Computed values

Au4 Cd1 K2 S4 (#72) by HSE06 → calculated band gap 2.84 eV; vs experiment: Au4 Cd1 K2 S4 (orthorhombic): band gap = 2.79 eV
Co1 Mn2 O4 Si1 (#8) by HSE06 → calculated band gap 1.40 eV
Ca1 Cu1 O8 Pu2 (#65) by HSE06 → calculated band gap 2.23 eV
F10 Mg3 Rb4 (#139) by HSE06 → calculated band gap 8.90 eV
Hf1 O4 Ti1 (#88) by GW (G0W0 from r²SCAN) → calculated band gap 5.31 eV; vs experiment: Hf1 O4 Ti1 (orthorhombic, Pbcn): optical gap = 3.42 eV (nanostructure, nanocrystalline sputtered film, allowed indirect transition, optical transmission)
FeTa3(PO4)6 (R3) by HSE06 → calculated band gap 4.57 eV
Li2MnBr6 (R-3) by HSE06 → calculated band gap 1.11 eV
Co1 Cu1 Rb1 Se3 (#11) by HSE06 → calculated band gap 0.00 eV
Bi2 O7 Ti2 (#12) by GW (G0W0 from r²SCAN) → calculated band gap 4.24 eV; vs experiment: Bi2 O7 Ti2 (Fd-3m): band gap = 3.0 eV
Ni8 Sn1 Zn2 (#12) by HSE06 → calculated band gap 0.00 eV
ZnH4C4O4 (#15) by r²SCAN → calculated band gap 5.50 eV
Cr1 Mn3 O24 P6 Te2 (#1) by HSE06 → calculated band gap 2.62 eV
C14H16O3 (P21/m) by HSE06 → calculated band gap 2.83 eV
Co1 Ir1 O6 Pt1 (#163) by HSE06 → calculated band gap 0.46 eV
Au4 Hg1 P10 (#160) by HSE06 → calculated band gap 0.00 eV
As2 Ir2 Sr1 (#154) by HSE06 → calculated band gap 0.47 eV